[r2SCAN] rutile tin dioxide (P42/mnm, tetragonal), In on the Sn site (InSn), defect charge of -1: d_In–O (2 nearest O) = 2.12 angstrom, spring constant along the In–O axis for each of the 2 nearest O atoms = 6.7 eV/Å², In–O distance (3rd to 6th nearest O atoms) = 2.15 angstrom, In–O stretching force constant for the 3rd to 6th nearest O atoms = 5.8 eV/Å²
[HSE06] alpha-gallium oxide, In on the Ga site (InGa), electrically neutral: d_In–O (3 nearest O) = 2.05 angstrom, spring constant along the In–O axis for each of the 3 nearest O atoms = 10.7 eV/Å², interatomic distance r between In and its 4th–6th closest O atoms = 2.20 angstrom, bond-stretching force constant k between In and its 4th through 6th closest O atoms = 4.2 eV/Å²